| Crystal | Space group | System | Functional | Remark | Result |
|---|---|---|---|---|---|
| 4H-SiC | P63mc | interstitial Ti, 4H polytype, charge +4, atom: Si with 4 C at 1.77 to 2.10 Å and 1 Ti at 2.34 Å, 2.3 Å from the defect | HSE06 ΔSCF on r2SCAN geometries | such values missed their lab check; the frozen core may make Si's shifts 10 to 20% too large | core-level Si 2p binding-energy shift (relative to the same site in the perfect crystal) 2.38 eV; core-level Si 2p binding-energy shift (relative to the mean over Si's sites in the perfect crystal) 2.40 eV |
| SiO₂ on (001)-oriented Si | - | Si atom (bonded to 1 H at 1.45 Å, 1 O at 1.66 Å and 2 Si at 2.34 to 2.36 Å; bonded to the added H; 0.7 Å into the Si from the interface) at a regular Si-Si bond with added 2 H (charge 0; 1.2 Å into the amorphous SiO2 from the interface) in a stack | PBEsol ΔSCF on HSE06 geometries | atoms' shifts narrowly missed their lab check; one small model of the interface; the frozen core made Si's shifts 12% too large in test molecules | core-level Si 2p binding-energy shift (relative to the mean line inside the Si without the defect) 0.82 eV; initial-state part of the Si 2p shift (relative to the mean line inside the Si without the defect) 0.27 eV; final-state (screening) part of the Si 2p shift (relative to the mean line inside the Si without the defect) 0.55 eV |